formula  symmetry  case  method  remark  result
(11-20) ordered LiBa0.5Ca0.5P surface  P-3m1  4.4 Å thick layer  sX-LDA  -  electron affinity (EA) 2.48 eV
SnGeSi4N8  I-4  neutral Ge-on-Si antisite, 28-atom cell, from the pure elements  DFT (r2SCAN)  -  E_f 2.57 eV
AgGa2Se4  I-4  point defect Ge_Ga (site 1 of 2), 1 of 10 replaced  DFT (LDA)  doubtful: it includes the strain energy of another functional's geometry  substitution energy E_sub 0.19 eV
(101) ordered Sn0.2Ge0.8 surface  I41/a  d_slab = 9.9 Å, hydrogen termination  hybrid DFT (HSE06)  -  ionization potential 4.88 eV
SrAgCu  I-4m2  -  DFT (PBEsol)  -  D(E) averaged from about 0.2 eV below to about 0.2 eV above EF 0.410 states/eV per atom; isotropic shear modulus μ (Hill approximation) 18.55 GPa; Young's modulus (Voigt–Reuss–Hill average) 49.59 GPa; elastic constant C11 63.67 GPa; elastic constant C12 37.67 GPa; elastic constant C13 43.31 GPa
ordered Mg0.75Hg0.25Se  P-43m  point defect Tl_Hg, 1 of 4 replaced  SevenNet-0 (machine-learned potential)  -  substitution energy E_sub -0.18 eV
Sc3Ni4Ge4  Immm  point defect Ni_Ge (q = 0) (9-fold site), 33-atom supercell  DFT (LDA)  doubtful: the average over energy may be far from the value at the Fermi level itself, and can even change the other way  D(E) averaged from about 0.4 eV below to about 0.4 eV above EF 0.617 states/eV per atom
TaMn5Al4  P4/mmm  -  DFT (PBEsol)  -  bulk elastic modulus 176 GPa